Calculated properties

When a Si atom (bonded to H and 3 N) of intact adsorbed SiH(NMe2)3 on bare GaAs (110) substrate (coverage 0.74 per nm²) is calculated with r²SCAN on r²SCAN+rVV10 geometries, the ground-state q_Bader(Si) is 2.95 e, the Bader charge of Si with the core hole (hole charge included) is 2.71 e and the Bader electrons gained by the adsorbate upon core-hole creation (overestimates the charge transfer) is 0.16. When an ordered monolayer of the amine C18H39N (R-NH2 → RNH2*, R = octadecyl) on uncoated ZrN(100) substrate (4.77 molecules per nm², 1 per cell) is calculated with rev-vdW-DF2 (remark: this kind of calculation missed its lab check), the monolayer thickness (top atom of the uncoated surface to top atom of the molecules, excluding H) is 22.6 Å. When the gas-phase protolysis TaH2Br3 + H2 → TaH3Br2 + HBr is calculated with transition-state theory with Eckart tunneling on ωB97M-V//ωB97X-D3(BJ) (remark: this method missed its lab check on rates), the log₁₀ reaction probability per collision (100 °C, high-pressure limit) is -21.1, the log₁₀ reaction probability per collision (200 °C, high-pressure limit) is -17.2, the log₁₀ reaction probability per collision (300 °C, high-pressure limit) is -14.6 and the log₁₀ reaction probability per collision (400 °C, high-pressure limit) is -12.8. When a freestanding (111)-oriented HfO₂ thin film 6 cation layers thick, cut from the ferroelectric orthorhombic Pca2_1 phase (polar axis c, with 1 × (OH⁻ added on the positive face and H⁺ added on the negative face), doped with 1 Si for Hf per 45 Å² cell, dopants in the middle layers) is calculated with r²SCAN+rVV10 (remark: not checked against measurements; sensitive to the arrangement of H; its sign can depend on which middle layer the dopants took), the change in the vacuum level difference across the slab relative to the undoped slab (positively polarised face minus negatively polarised face) is 0.34 eV. We ran rev-vdW-DF2 on a 6-atom In cluster on α-cristobalite SiO2(101) with 2.4 OSiMe3 and 2.4 OH per nm² (lowest form found, unreacted with the surface) (remark: the same calculation in r2SCAN+rVV10 missed its lab check; may include a change of the surface itself) and found that its E_bind per atom, free-atom reference (positive = stable) is 1.60 eV and its splitting energy into 3-atom + 3-atom adsorbed clusters is 2.68 eV. We ran LAK on r²SCAN geometries on an O atom (bonded to 2 In, 1 Ga and 1 Zn; 3.73 Å from the defect) at an O vacancy (charge 0; the missing O was bonded to 3 In and 1 Ga; nearest metals In at 1.9 Å, In at 2.1 Å, In at 2.3 Å, Ga at 2.9 Å and Zn at 3.3 Å) in amorphous In-Ga-Zn-O (In:Ga:Zn = 3:1:2) (remark: such values missed their lab check; a learned potential made the glass; the sign means little, as η is near 1) and found that its ¹⁷O quadrupolar coupling constant C_Q is -0.94 MHz. When the aqueous-phase reaction In(OH)₂(H₂O)-OIn(OH)₂(H₂O) + H2C2O4 breaking the In-O bond (cluster model of In₂O₃) (3 further explicit waters, etchant at 1 mol/L, a path on which the metal first binds the new group) is calculated with LC-ωPBE-D3(BJ)/SMD//B3LYP-D4 (remark: this method missed its lab check; includes the metal's uptake of water; the metal may hold too few waters; forms with a further bridge, which can be much lower, were left out), the free energy of the pre-reaction complex with respect to the isolated reactants at 25 °C is -105.9 kJ/mol, the ΔG_TS1 relative to the sum of the isolated reactants (In–O bond making, T = 25 °C) is -81.9 kJ/mol and the G_rel(TS2) at 25 °C (In–O bond making, isolated reactants = 0) is -100.3 kJ/mol. We ran harmonic transition-state theory on optB88-vdW//rev-vdW-DF2 on the reaction Cu(Me-amd)* → Cu* + Me-amd* on Al-terminated θ-CuAl2(001) (Me-amd: N,N'-dimethylacetamidinate) (remark: the same calculation in rev-vdW-DF2 missed its lab check on barriers; the saddle has no imaginary mode on a rigid slab) and found that its log10 kf(200 °C) in s⁻¹ is 10.0, its log10 kf(300 °C) in s⁻¹ is 10.4 and its log10 kf(400 °C) in s⁻¹ is 10.7. We ran rev-vdW-DF2 on a single Al adatom on uncoated TiC(100) (remark: the same calculation in r2SCAN+rVV10 missed its lab check on metal adatoms) and found that its energy change on adsorbing an isolated atom on the surface (negative if bound) is -2.800 eV. When a complex of Zr incorporated on the Al sublattice and Zr incorporated on the Al sublattice (Zr_Al–Zr_Al) in AlN (aluminum nitride) (charge +1, spin 1/2, about Cs symmetry, nucleus: Zr with 4 N at 2.04 to 2.09 Å, part of the defect and with the most spin, mean of 2 alike) is calculated with r²SCAN on HSE06 geometries (remark: hardly checked against measurements for such a metal; the orbital term is left out, and may be large; the isotropic part lacks core polarization; in a test radical the isotropic part was over 25% off the all-electron value), the ⁹¹Zr anisotropic hyperfine coupling constant b (A∥ = a + 2b) is -25.6 MHz. We ran DFT-PBEsol on the band of the rock of CH2 bonded to C and Ga (3 modes per cell) at the reacting site after the step O-H* + GaEt3 → O-GaEt2* + C2H6 on hydroxylated m-HfO₂(1̄11) surface (OH coverage: 2.3 nm⁻² terminal, 2.3 nm⁻² bridging) (1.3 nm² cell) (remark: such values missed their lab check in r2SCAN+rVV10; the product may have lower forms) and found that its ω_harm (intensity-weighted mean) is 626 cm-1. When a complex of a Si antisite on the C site and Mg incorporated on the Si sublattice (Si_C–Mg_Si) in 4H-SiC [P6₃mc] (on the hexagonal site of Si and the quasi-cubic site of C, net spin 2 μB at charge +2 and 1 μB at charge +1, in a metastable form at charge +2) is calculated with DD-r²SCAN (remark: it has rearranged away from the named sites; one charge is never the lowest (negative U); such values missed their lab check), the Eem for electron capture at q = +2 (vertical, if radiative) is 1.81 eV, the optical ionization energy (vertical) for electron detrapping from charge +1 is 3.18 eV, the vertical PL energy, valence band hole captured by the defect at q = +1 is 0.32 eV and the optical ionization energy (vertical) for hole detrapping from charge +2 is 1.69 eV. We ran DFT (r2SCAN) on an O atom (bonded to 3 In and 1 Ga; 3.10 Å from the defect) at an O vacancy holding one H (charge +1; as H on metal; the missing O was bonded to 3 In and 1 Zn; nearest metals In at 2.2 Å, In at 2.3 Å, Zn at 2.5 Å, In at 2.6 Å and Ga at 3.3 Å) in amorphous In-Ga-Zn oxide (In:Ga:Zn = 4:1:1) (remark: not checked against measurements; a learned potential made the glass; without the cell's charged background, about 0.2 eV higher per unit of positive charge; with the core hole its sign may differ) and found that its initial-state chemical shift of the O 1s binding energy from its mean in the defect-free film is 0.44 eV and its initial-state O 1s core-level binding energy shift relative to the same atom in the defect-free structure is 0.02 eV. When the reaction PdH* + Cl* → Pd vacancy + PdHCl(g) at a top Pd atom (originally bonded to 4 Cl) on α-PdCl2(110) (1.55 nm² cell) is calculated with rev-vdW-DF2//r²SCAN+rVV10 (remark: not checked against measurements), the desorption energy of the etching product is 3.94 eV. When Sb on La's site in hexagonal La2O3 [P-3m1] (net spin 1 μB at charge -1 and 0 μB at charge -2, in a metastable form at charge -1) is calculated with HISS (remark: one charge is never the lowest (negative U); such barriers missed their lab check, and real ones can be far lower), the classical electron capture barrier at charge -1 from the configuration coordinate diagram is 0.19 eV and the Marcus barrier for electron capture in charge state -1 is 0.24 eV. When the reaction Rh(Me-amd)(CO)2* → Rh(CO)2* + Me-amd* on Rh(111) precovered with 5.7 NH per nm² (1.57 nm² cell, Me-amd: N,N'-dimethylacetamidinate) is calculated with harmonic transition-state theory on r²SCAN+rVV10//rev-vdW-DF2 (remark: the same calculation in rev-vdW-DF2 missed its lab check on clean surfaces' barriers; the barrier may be too high, as the path starts above the reactants' lowest state; the slab's lower magnetic state isn't used; may be too fast, as any rise to the separated fragments isn't counted), the log10 kf(200 °C) in s⁻¹ is 8.1, the log10 kf(300 °C) in s⁻¹ is 8.8, the log10 kf(400 °C) in s⁻¹ is 9.2 and the common logarithm of the reaction probability per surface collision from the gas phase at 300 °C, layer blocking not included is 0.0. When the Cr interstitial (Crᵢ) in zinc-blende ZnS is calculated with r²SCAN with HSE06 band edges (remark: a lower state may be missing; less sure for a partly filled d or f shell; the host's gap may be too narrow), the (2+/+) defect level above the top of the valence band is 0.92 eV, the (2+/+) defect level below the bottom of the conduction band is 2.46 eV, the (+/0) defect level above the top of the valence band is 3.23 eV and the (+/0) defect level below the bottom of the conduction band is 0.14 eV. We ran PW6B95-D3(BJ)//ωB97X-D3(BJ) on the gas-phase ligand exchange Al(C2H5)(CH3)2 + Zn(C2H5)2 → Al(C2H5)2(CH3) + Zn(C2H5)(CH3) (remark: not checked against measurements) and found that its ΔH of reaction at 298 K is -2.5 kJ/mol. We ran harmonic transition-state theory on rev-vdW-DF2 on CH₃CCC(CH₃)O* → CH₃CCCCH₃* + O* on Co/Si-terminated CoSi₂(110) (remark: this method missed its lab check on barriers; the saddle has no imaginary mode on a rigid slab) and found that its log10 kf(200 °C) in s⁻¹ is 4.8, its log10 kf(300 °C) in s⁻¹ is 6.1, its log10 kf(400 °C) in s⁻¹ is 7.0, its 300 °C reverse rate constant per site at unit coverages, log10(k/s⁻¹) is -1.5 and its log10 of the reactive uptake coefficient per gas-surface collision at T = 300 °C is 0.0. When the exit-channel complex of the gas-phase Ti(CH₃)Cl₃ + NH₂ → Ti(CH₂)Cl₃ + NH₃ abstraction (doublet) is calculated with ωB97M-V//ωB97X-D3(BJ) (remark: not checked against measurements), the relative enthalpy at 298 K (vs. separated reactants) is -94.7 kJ/mol. We ran HSE06 on r²SCAN geometries on an In atom (bonded to 5 O; to 6 O without the defect; 2.26 Å from the defect) at an O vacancy (charge +2; the missing O was bonded to 2 In, 1 Ga and 1 Zn; nearest metals In at 2.3 Å, Zn at 2.3 Å, In at 2.9 Å, Ga at 2.9 Å and Ga at 3.4 Å) in amorphous In-Ga-Zn oxide (In:Ga:Zn = 2:3:1) (remark: such values missed their lab check, which had only other elements; a learned potential made the glass) and found that its QCC C_Q for In-115 is -208 MHz. We ran r²SCAN with semicore states on a Zn atom (bonded to 4 O at 1.85 to 2.14 Å) in Ga-Zn-O in the amorphous phase (Ga:Zn at. ratio 1:1) (defect-free, quenched sample 7) (remark: such values missed their lab check; a learned potential made the glass) and found that its nuclear quadrupole coupling constant C_Q of ⁶⁷Zn is 39.0 MHz. We ran hybrid DFT (HSE06) on the Co interstitial (Coᵢ) in MgO (magnesium oxide) (in the lowest form on its migration path) (remark: a rival form or path lies close; not checked against measurements) and found that its relaxation volume (charge state +1, electron reservoir at the VBM) is 22.4 Å3 and its relaxation volume in charge state +1 with the Fermi level at the conduction band minimum is 32.7 Å3. We ran binary-encounter-Bethe (BEB) theory on G0W0 levels//ωB97X-D3(BJ) on gaseous ZnMe(NMe2) (name: (dimethylamido)(methyl)zinc) (remark: not checked against measurements) and found that its Maxwellian electron-impact ionization rate coefficient at Te = 2 eV is 5.8e-16 m³/s, its Maxwellian electron-impact ionization rate coefficient at Te = 3 eV is 3.7e-15 m³/s, its Maxwellian electron-impact ionization rate coefficient at Te = 5 eV is 2.1e-14 m³/s and its Maxwellian electron-impact ionization rate coefficient at Te = 10 eV is 1e-13 m³/s.